DFT results

ZnSn3O4 [I4mm] was studied in GLLB-SC, where its hole mass (harmonic mean over directions) equals 1.010 m_e.